DFT results

Crystal & Space group & Theory & Calculated minimum vertical band gap [eV] \\
\hline
YScSi$_2$O$_7$ & C2/m & HSE & 6.493 \\